Calculated properties

the gas-phase reaction GaF3 + H2S → GaF2(SH) + HF was studied in r2SCAN-D4//PBE0-D3(BJ) (remark: not checked against measurements), where its enthalpy of reaction at 298 K equals -22.9 kJ/mol.
the formation of WO₂Cl and HCl from WO₂Cl₂ and a free H atom via gas-phase abstraction was studied in ωB97M-V//ωB97X-D3(BJ) (remark: this method missed its lab check on transition metals' reaction enthalpies; strong spin-orbit coupling is left out), where its ΔH_rxn at 298 K equals 5.8 kJ/mol, its Gibbs free energy of reaction at 100 °C and 1 bar equals -15.2 kJ/mol, its Gibbs free energy of reaction at 200 °C and 1 bar equals -20.3 kJ/mol, its Gibbs free energy of reaction at 300 °C and 1 bar equals -25.2 kJ/mol and its Gibbs free energy of reaction at 400 °C and 1 bar equals -29.7 kJ/mol.
the gas-phase ligand exchange Hf(N(CH3)2)4 + AlH3 → HfH(N(CH3)2)3 + AlH2(N(CH3)2) was studied in PBE0-D3(BJ)//ωB97X-D3(BJ) (remark: not checked against measurements), where its ΔH_rxn at 298 K equals -3.6 kJ/mol.
Within ωB97M-V//ωB97X-D3(BJ), the gas-phase silylation RuCl4 + SiH4 → Ru(SiH3)Cl3 + HCl (remark: not checked against measurements; a ground state's spin is unsure; a species has a lower, rearranged form) is found to have a ΔH_rxn at 298 K of -48.8 kJ/mol, a Gibbs free energy of reaction at 100 °C and 1 bar of -59.7 kJ/mol, a Gibbs free energy of reaction at 200 °C and 1 bar of -62.9 kJ/mol, a Gibbs free energy of reaction at 300 °C and 1 bar of -66.3 kJ/mol and a Gibbs free energy of reaction at 400 °C and 1 bar of -69.9 kJ/mol.
Within ωB97M-V//PBE0-D3(BJ), the gas-phase reaction HfCl3(NEt2) → HfCl3(NHEt) + C2H4 (remark: not checked against measurements) is found to have an enthalpy of reaction at 298 K of 80.6 kJ/mol, a ΔGr at 298 K and 1 bar of 30 kJ/mol, a ΔGr at 500 K and 1 bar of -6 kJ/mol and a ΔGr at 700 K and 1 bar of -42 kJ/mol.
the gas-phase reaction between WF₆ and SiCl₂ yielding the insertion product W(SiCl₂F)F₅ was studied in CCSD(T)//ωB97X-D3(BJ) (remark: the same calculation in ωB97M-V missed its lab check on transition metals' reaction enthalpies), where its ΔH_rxn at 298 K equals -118.0 kJ/mol.
Within CCSD(T)//ωB97X-D3(BJ), the gas-phase proton-transfer reaction ZnCl₂ + HCOOH → Zn(HCOO)Cl + HCl is found to have a ΔH_rxn at 298 K of 17.8 kJ/mol.
Within r2SCAN-D4//ωB97X-D3(BJ), the gas-phase reaction Hf(CH3CH(CH3)O)4 + SiH3OH → Hf(CH3CH(CH3)O)3(OSiH3) + CH3CH(CH3)OH (second reactant: a molecular model of a lone silanol, in its smallest model; surface modeled: silica) (remark: not checked against measurements) is found to have a ΔH_rxn at 298 K of -23.5 kJ/mol.
Within PW6B95-D3(BJ)//ωB97X-D3(BJ) (ωB97X-V for some structures), the gas-phase reaction MoO2Br2 + Si(NH2)4 → MoO(NHSi(NH2)3)(OH)Br2 (second reactant: a molecular model of an amino group; surface modeled: silicon nitride) (remark: not checked against measurements; the new group bends back onto the metal, which a surface may not allow) is found to have a ΔH_rxn at 298 K of -38.1 kJ/mol.
Within ωB97M(2)//PBE0-D3(BJ), the gas-phase reaction Al(CH3CH(CH2)CH3)2(Me-amd) → Al(CH3CH(CH2)CH3)2 + Me-amd (Me-amd: N,N'-dimethylacetamidinate) (remark: not checked against measurements) is found to have an enthalpy of reaction at 298 K of 507.7 kJ/mol.
Within PBE0-D3(BJ)//ωB97X-D3(BJ), the gas-phase reaction Al(CH3CH(CH3)O)(CH3)2 + Si(OCH3)(OSiH3)3 → Al(OSi(OSiH3)3)(CH3CH(CH3)O)(CH3) + C2H6 (second reactant: a molecular model of a methoxy group; surface modeled: silica) (remark: not checked against measurements; the new group bends back onto the metal, which a surface may not allow) is found to have a ΔH_rxn at 298 K of -219.7 kJ/mol.
Within PBE0-D3(BJ), the gas-phase reaction Nb(NMe2)5 + HF → NbF(NMe2)4 + HNMe2 (remark: not checked against measurements) is found to have an enthalpy of reaction at 298 K of -104.4 kJ/mol and a ΔS of reaction at T = 298 K and p = 1 bar of 52 J/(mol K).